A neutral silver-on-barium antisite in Ba2NaAgCu2O4 (No. 2) (30-atom cell) was studied in DFT-r2SCAN, where its net spin magnetic moment per cell equals 0.998 μB and its largest atomic spin magnetic moment equals 0.183 μB.

Within DFT-HSE06, a neutral Sb vacancy (site 2 of 5) in Al6Sb5As (Pm) (24-atom cell) (remark: doubtful) is found to have a net spin magnetic moment per cell of 0.000 μB and a largest atomic spin magnetic moment of 0.000 μB.